formula, space group, method, bulk modulus [GPa]
TlYTe4, P4/nbm, r²SCAN+rVV10, 37